With PBEsol+SOC, we obtain for tetragonal AgLi3Br2 (space group I4/mmm, tetragonal) a computed band gap of 0.3 eV.
Calculations on tetragonal IrZrCa (space group P4/nmm, tetragonal) with HSE06 yield a computed band gap of 0.0 eV.
With vdW-DF3-opt1, we obtain for rhombohedral Ga2PdY (space group R-3m, rhombohedral) a computed band gap of 0.0 eV.
Calculations on tetragonal ordered Mg0.5Cd0.5Te (space group I-42d, tetragonal) with r2SCAN50 yield a computed band gap of 4.6 eV.
Calculations on orthorhombic ordered MgS0.6Se0.2Te0.2 (space group Imm2, orthorhombic) (under 2 GPa) with HSE06 yield a computed band gap of 2.6 eV.
With HISS, we obtain for triclinic RbCsHOCl (space group P1, triclinic) (under biaxial strain of +1.5% in the (001) plane) a computed band gap of 5.5 eV.
With r2SCAN, we obtain for cubic AlCu2V (space group Fm-3m, cubic) a computed band gap of 0.0 eV.
With OFR2, we obtain for orthorhombic Al6PAs5 (space group C222, orthorhombic) (under biaxial strain of -0.75% in the (001) plane) a computed band gap of 1.4 eV.
With HSE12, we obtain for LaAuInGe2 (space group I-4m2) a computed band gap of 0.0 eV.
Calculations on TiV5Sb2 (space group P-4m2) with HSE06 yield a computed band gap of 0.0 eV.
With TASK, we obtain for tetragonal AlInMgTe4 (space group I-4, tetragonal) (uniaxially strained by +2% along [100], zero transverse strain) a computed band gap of 2.3 eV.
With HSE06, we obtain for Mg2RuH6 (space group Fm-3m) a computed band gap of 4.6 eV.